Simulation summary

1. H* on Mo(110) with 2.7 pre-adsorbed CH2CHCH2* per nm², supercell area of 1.12 nm²: rev-vdW-DF2 nearest-neighbour H_ads–Mo_surf distance 1.95 Å